When NpTl2Cs3F9 (P-3m1) is calculated with r²SCAN+U, the energy of formation is -3.00 eV/atom.
We ran DFT-r2SCAN on CsBaAu3H6 (R3) and found that its energy of formation is -0.30 eV/atom.
When OsRuYb2O6 (C2/m) is calculated with DFT-r2SCAN, the energy of formation is -2.11 eV/atom.
We ran DFT-r2SCAN on Sn3Rh4Y (R-3m) and found that its energy of formation is -0.59 eV/atom.
We ran r²SCAN+rVV10 on NaAgHfTe3 (P21/m) and found that its energy of formation is -0.82 eV/atom.
We ran DFT-r2SCAN on SnMgCuS4 (Imma) and found that its energy of formation is -0.69 eV/atom.
When Pd5ZnP (P4/mmm) is calculated with DFT-r2SCAN, the energy of formation is -0.51 eV/atom.
When InZnRh2Sr2 (Ibam) is calculated with DFT-r2SCAN, the energy of formation is -0.39 eV/atom.
When ReO2Br2 (I4/mmm) is calculated with r²SCAN+rVV10, the energy of formation is -1.12 eV/atom.
When NiSe2O6 (P21/c) is calculated with r²SCAN+U, the energy of formation is -0.81 eV/atom.
We ran DFT-r2SCAN on In5Co2Ti4 (P2/m) and found that its energy of formation is -0.29 eV/atom.
We ran DFT-r2SCAN on Pt9RhMn2 (P4/mmm) and found that its energy of formation is -0.35 eV/atom.